First-principles data

Crystal; Symmetry; Functional; Remark; Magnetic moment [μB/atom]
Ba3 Bi1 Li1 Te2; Cmce, #64; r2SCAN+rVV10; -; 0.00
Nd3SbTe3; P213; GGA-PBEsol; 4f moments left out; 0.00
Al6 Ru5; Immm, #71; r²SCAN; -; 0.00
Ni3 Sc1; Cmcm, #63; r²SCAN; -; 0.17